Calculated properties

Within DFT-HSE06, H_i near the Si3N4/Al0.25Ga0.75N interface, both polar faces of Al0.25Ga0.75N (5.4 Å into the amorphous Si3N4 from interface 2, the N face, (000-1), of Al0.25Ga0.75N against Si3N4, bonded to 1 N at charge +1, bonded to 1 Si at charge -1, Fermi level at the VBM of Al0.25Ga0.75N, against H2 molecules) (remark: one site in one model; not converged with the cell's size; not checked against measurements) is found to have an E^f (q = -1) of 3.43 eV.
Within DFT-r2SCAN, a Si vacancy close to the Si(001)/SiO2 interface in model no. 3 (2.0 Å into the Si from interface 2, at a site bonded to 4 Si, Fermi level at the VBM of Si, against Si) (remark: one site in one model; not checked against measurements) is found to have an E^f (q = +1) of 3.82 eV.
Within rev-vdW-DF2, CCCCC adsorbed on Al-terminated θ-CuAl2(001) (remark: this method missed its lab check; the surface itself rearranges) is found to have a ΔE_form (ref. CH4(g) and H2(g)) of 8.69 eV.
Ta(cyclo[CCHCHCHCH]) adsorbed on N-terminated ε-TaN(10-11) was studied in optB88-vdW//rev-vdW-DF2 (remark: the same calculation in rev-vdW-DF2 missed its lab check), where its formation energy relative to Ta(s), CH4(g) and H2(g) equals 4.43 eV.